{"formula": "Ba8HfO24Ti7", "sg": "I4mm", "xc": "r2SCAN shifted to the HSE06 gap", "onset of direct absorption at 1 per μm [eV]": 3.76, "computed onset above band gap [eV]": 0.41, "onset of direct absorption at 10 per μm [eV]": 4.31, "direct absorption at 589 nm [per μm]": 0.00, "efficiency of an ideal solar cell 0.5 μm thick by direct absorption [%]": 0.3}
{"formula": "Zn4Ta2O9", "sg": "P-3c1", "xc": "r2SCAN shifted to the HSE06 gap", "onset of direct absorption at 1 per μm [eV]": 5.22, "computed onset above band gap [eV]": 0.45, "onset of direct absorption at 10 per μm [eV]": 5.85, "direct absorption at 589 nm [per μm]": 0.00, "efficiency of an ideal solar cell 0.5 μm thick by direct absorption [%]": 0.0}
{"formula": "Ba2O10PbSSi2", "sg": "Pnma", "xc": "r2SCAN shifted to the HSE06 gap", "onset of direct absorption at 1 per μm [eV]": 5.88, "computed onset above band gap [eV]": 0.64, "onset of direct absorption at 10 per μm [eV]": 5.95, "direct absorption at 589 nm [per μm]": 0.00, "efficiency of an ideal solar cell 0.5 μm thick by direct absorption [%]": 0.0}
{"formula": "B6CrInO18Sr6", "sg": "R-3", "xc": "r2SCAN+U shifted to the HSE06 gap", "onset of direct absorption at 1 per μm [eV]": 6.02, "computed onset above band gap [eV]": 0.58, "onset of direct absorption at 10 per μm [eV]": 6.08, "direct absorption at 589 nm [per μm]": 0.00, "efficiency of an ideal solar cell 0.5 μm thick by direct absorption [%]": 0.0}
{"formula": "ClI2La", "sg": "Cmcm", "xc": "r2SCAN+rVV10 shifted to the HSE06 gap", "onset of direct absorption at 1 per μm [eV]": 3.86, "computed onset above band gap [eV]": 0.30, "onset of direct absorption at 10 per μm [eV]": 4.04, "direct absorption at 589 nm [per μm]": 0.00, "efficiency of an ideal solar cell 0.5 μm thick by direct absorption [%]": 0.2}
{"formula": "BFeHKO9P2", "sg": "P-1", "xc": "r2SCAN+U shifted to the HSE06 gap", "onset of direct absorption at 1 per μm [eV]": 4.20, "computed onset above band gap [eV]": 0.01, "onset of direct absorption at 10 per μm [eV]": 4.33, "direct absorption at 589 nm [per μm]": 0.00, "efficiency of an ideal solar cell 0.5 μm thick by direct absorption [%]": 0.0}
{"formula": "TlAgTeF6", "sg": "P3", "xc": "r2SCAN shifted to the HSE06 gap", "onset of direct absorption at 1 per μm [eV]": 5.01, "computed onset above band gap [eV]": 0.32, "onset of direct absorption at 10 per μm [eV]": 5.56, "direct absorption at 589 nm [per μm]": 0.00, "efficiency of an ideal solar cell 0.5 μm thick by direct absorption [%]": 0.0}
{"formula": "B3Ca5FO9", "sg": "Cm", "xc": "r2SCAN shifted to the HSE06 gap", "onset of direct absorption at 1 per μm [eV]": 6.98, "computed onset above band gap [eV]": 0.93, "onset of direct absorption at 10 per μm [eV]": 7.89, "direct absorption at 589 nm [per μm]": 0.00, "efficiency of an ideal solar cell 0.5 μm thick by direct absorption [%]": 0.0}
{"formula": "C10H20ClNO3", "sg": "Cc", "xc": "r2SCAN+rVV10 shifted to the HSE06 gap", "onset of direct absorption at 1 per μm [eV]": 6.75, "computed onset above band gap [eV]": 0.03, "onset of direct absorption at 10 per μm [eV]": 8.06, "direct absorption at 589 nm [per μm]": 0.00, "efficiency of an ideal solar cell 0.5 μm thick by direct absorption [%]": 0.0}
{"formula": "Cl6CsPuV", "sg": "P312", "xc": "r2SCAN+U+rVV10 shifted to the HSE06 gap", "onset of direct absorption at 1 per μm [eV]": 5.46, "computed onset above band gap [eV]": 2.63, "onset of direct absorption at 10 per μm [eV]": 6.25, "direct absorption at 589 nm [per μm]": 0.00, "efficiency of an ideal solar cell 0.5 μm thick by direct absorption [%]": 0.1}
{"formula": "Ac3O7Ta", "sg": "Cmcm", "xc": "r2SCAN shifted to the HSE06 gap", "onset of direct absorption at 1 per μm [eV]": 5.31, "computed onset above band gap [eV]": 0.27, "onset of direct absorption at 10 per μm [eV]": 5.53, "direct absorption at 589 nm [per μm]": 0.00, "efficiency of an ideal solar cell 0.5 μm thick by direct absorption [%]": 0.0}
{"formula": "C25H35NO4", "sg": "P1", "xc": "r2SCAN+rVV10 shifted to the HSE06 gap", "onset of direct absorption at 1 per μm [eV]": 4.54, "computed onset above band gap [eV]": 0.00, "onset of direct absorption at 10 per μm [eV]": 4.54, "direct absorption at 589 nm [per μm]": 0.00, "efficiency of an ideal solar cell 0.5 μm thick by direct absorption [%]": 0.0}